Simulation summary

rock-salt magnesium oxide, Cᵢ center, net charge +4 e
functional: DFT-PBEsol
C self-force constant (same in all directions): 38.4 eV/Å²